Simulation summary

| Crystal | Symmetry | Functional | vL (polycrystal) [km/s] | Polycrystalline shear wave velocity [km/s] | Debye temperature derived from elastic moduli [K] | observed |
|---|---|---|---|---|---|---|
| cubic BiIrS | P213 | PET-OMAD-S (machine-learned potential) | 4.416 | 2.506 | 309.8 | - |
| tetragonal Ba4Ge4Mg3Zn | I-42m | DFT-PBEsol | 3.689 | 2.204 | 241.8 | - |
| orthorhombic NTi2 | Pmmn | DFT-PBEsol | 7.423 | 3.783 | 548.3 | - |
| Ti3CuAl2 | Pm | DFT-PBEsol | 6.274 | 3.261 | 437.6 | - |
| orthorhombic AcNaPb2SSe3 | Immm | DFT-PBEsol | 3.481 | 1.911 | 208.9 | - |
| monoclinic Mg2SrZn2 | C2/m | DFT-PBEsol | 3.899 | 1.996 | 229.6 | - |
| NbMoNiAl | F-43m | PET-OMat-S (machine-learned potential) | 5.792 | 2.809 | 381.1 | - |
| orthorhombic CrRh5 | Cmmm | DFT-PBEsol | 6.564 | 3.814 | 533.3 | - |
| TaNb3Ru2 | Amm2 | DFT-PBEsol | 5.359 | 2.409 | 319.7 | - |
| B2 FeSi | - | PET-OMAD-S (machine-learned potential) | 7.719 | 4.281 | 654.6 | FeSi (B20, P213): Debye temperature 680 K (from elastic constants) |
| cubic AlFeMn2 | F-43m | PET-OMat-S (machine-learned potential) | 6.089 | 3.767 | 544.8 | - |
| triclinic C4GePbSi3Sn | P1 | DFT-PBEsol | 6.672 | 4.003 | 541.3 | - |
| tetragonal CoNiSc2Zn2Zr2 | I4mm | DFT-PBEsol | 5.043 | 2.516 | 329.3 | - |
| rhombohedral BaCaO6Ti2 | R3 | DFT-PBEsol | 6.576 | 3.472 | 492.9 | - |
| cubic Pt7Sn | Fm-3m | GFN1-xTB (tight binding) | 3.473 | 0.847 | 112.8 | - |
| cubic AlHfIrRu | F-43m | vdW-DF2 | 4.965 | 2.734 | 356.6 | - |
| Na2InSbIBr5 | P1 | DFT-PBEsol | 2.388 | 1.113 | 115.4 | - |
| cubic antiperovskite Ba3OSn | - | DFT-PBEsol | 3.677 | 2.182 | 228.3 | - |
| cubic Cu4MgSc | F-43m | PET-OMat-S (machine-learned potential) | 5.031 | 2.673 | 363.8 | - |
| monoclinic AsGaIn3PSb2 | Cm | DFT-PBEsol | 3.999 | 2.181 | 235.7 | - |
| orthorhombic InRh2Sn3 | Fmm2 | DFT-PBEsol | 4.535 | 2.399 | 297.6 | - |
| Hf3Zr3As3P2N | Cm | DFT-PBEsol | 5.599 | 3.263 | 415.4 | - |
| SrPtZn2Ga | Imm2 | DFT-PBEsol | 3.601 | 1.743 | 216.1 | - |
| RuIr3Ga4 | Im-3m | DFT-PBEsol | 5.066 | 2.578 | 360.1 | - |